Calculated properties

In6Ga2Se7S (space group No. 156), neutral antisite S on the Ga sublattice (S_Ga) (next to 1 In and 3 S), pure-element reservoirs, 48-atom supercell by MACE-MPA-0+D3(BJ) (machine-learned potential) => defect formation energy 1.51 eV
Mg2Zn5O7 (space group No. 166) by HSE06 (remark: doubtful: it includes the strain energy of another functional's geometry) => energy of formation -1.84 eV per atom
Ag2CrO2, (10-10) thin film, roughly 10 angstroms thick by PBEsol => net moment 0.52 μB per atom
TaRh4 (space group No. 139) by r2SCAN => density of states within about 0.4 eV of the Fermi level 1.051 states/eV per atom, shear modulus (Hill average) 124.2 GPa, Young's modulus (Hill average) 321.7 GPa, elastic constant C11 456.0 GPa, elastic constant C12 130.4 GPa, elastic constant C13 191.4 GPa
TiNbO4 (space group No. 8), neutral O vacancy (V_O) (site 7 of 9), 36-site supercell by PBEsol => density of states within about 0.4 eV of the Fermi level 0.490 states/eV per atom
MnCo (space group No. 51), (100) surface plane, thickness t = 7.8 Å by PBEsol => surface energy 3.28 J/m²
D03 Ta3W, (110) surface plane, thickness t = 4.6 Å by HSE06 => density of states within about 0.2 eV of the Fermi level 1.049 states/eV per atom
Lu3ScH4O4Se4 (space group Cm) by r2SCAN => energy of mixing from LuHOSe and ScHOSe in the P21/m structure 3.485 meV/atom
rhombohedral BaTiO3 (space group R3m), Na substituting for Ti, 1 in 7 by HSE06 (remark: doubtful: it includes the strain energy of another functional's geometry) => substitution energy 11.95 eV
Zr3Pt2PdZn3 (space group P-62m), (10-10) surface, 6.2 Å film by r2SCAN => theoretical band gap 0.00 eV
Sc2FePt (space group No. 123), (110) surface plane, thickness t = 11.2 Å by HSE06 => density of states within about 0.2 eV of the Fermi level 0.357 states/eV per atom, spin polarisation near the Fermi level 20.87 %, largest spin moment on one atom 3.101 μB
Mg2Sc2Ag3 (space group No. 166), (0001) surface plane, thickness t = 14.2 Å by HSE06 => work function 3.70 eV
HgZnSTe (space group No. 24), neutral Hg vacancy (V_Hg), 32-site supercell by HSE06 => mean outward shift of the defect site's first shell of neighbours -0.365 Å, largest shift of a host atom 0.867 Å
HgZn7S8 (space group Cm), neutral S vacancy (site 3 of 8), 32-atom cell, from the pure elements by r²SCAN+D4+SOC (remark: doubtful: it includes the strain energy of another functional's geometry) => defect formation energy 4.27 eV
α-PbO2-type manganese(II) fluoride, neutral Mn vacancy (V_Mn), supercell of 24 atoms, under fluorine-rich conditions by r²SCAN+rVV10 (remark: doubtful: it includes the strain energy of another functional's geometry) => defect formation energy -4.58 eV
La3P2S (space group No. 164), neutral P vacancy (V_P), 54-site supercell by r2SCAN => density of states within about 0.4 eV of the Fermi level 0.374 states/eV per atom
Mg2RuIn (space group No. 194) by PBEsol => density of states within about 0.4 eV of the Fermi level 0.533 states/eV per atom
Sc3CoAu2 (space group P4/mmm), Zn substituting for Au, 25% Zn by PBEsol => lattice constant a 3.202 Å, lattice constant c 10.14 Å, mean distance from the doped site to its 14 nearest neighbours 3.042 Å, change in volume per atom -0.973 %
NaLiO2 (space group Cm) by AM05 => volume 10.7 Å³ per atom
VB3 (space group No. 12), (001) surface plane, thickness t = 16.5 Å by BLYP => work function 4.06 eV
Nb8Ge (space group Fmmm), neutral Nb vacancy (next to 1 Ge and 13 Nb), 36-atom cell by HSE06 => density of states within about 0.4 eV of the Fermi level 0.769 states/eV per atom
OsGa2 (space group No. 70) by PBEsol => energy of formation -0.20 eV per atom
RuCu2O5 (space group No. 12), neutral O vacancy (V_O) (4-fold site), pure-element reservoirs, 32-atom supercell by r²SCAN+D3(BJ) => defect formation energy 1.93 eV
Ta2WVS8 (space group No. 156), neutral S vacancy (Vac_S) (site 5 of 8), pure-element reservoirs, 36-atom supercell by rVV10 => defect formation energy 1.24 eV
BaCuSn2 (space group No. 63), (001) surface plane, thickness t = 6.9 Å by LDA => theoretical band gap 0.00 eV
Pd3Ga (space group No. 194) by optB86b-vdW => volume 14.7 Å³ per atom
Ag2Rh2Pt5 (space group No. 44) by r2SCAN => density of states within about 0.4 eV of the Fermi level 1.386 states/eV per atom, shear modulus (Hill average) 71.02 GPa, Young's modulus (Hill average) 192.3 GPa, energy of mixing from Rh4Pt5 and Ag4Pt5 in the I4/mmm structure 83.45 meV/atom, Poisson's ratio (Hill average) 0.354, longitudinal speed of sound in a polycrystal 4.320 km/s
AgInHfS3 (space group No. 63), (110) surface plane, thickness t = 7.0 Å by HSE06 => ionization potential 5.46 eV
FeCo4Ga5 (space group No. 123), (101) surface plane, thickness t = 11.1 Å by PBEsol => density of states within about 0.2 eV of the Fermi level 0.728 states/eV per atom, spin polarisation near the Fermi level -21.65 %, largest spin moment on one atom 2.109 μB
Y2CoNiB2N2 (space group P-4m2) by PBEsol => density of states within about 0.4 eV of the Fermi level 0.316 states/eV per atom
ordered Sn1.5Ge2.5C (space group No. 44) by MS-B86bl => density of states within about 0.2 eV of the Fermi level 0.159 states/eV per atom
Ba2CuF6 (space group No. 64), neutral F vacancy (V_F) (5-fold site), 36-site supercell by r2SCAN => mean outward shift of the defect site's first shell of neighbours -0.060 Å, largest shift of a host atom 0.559 Å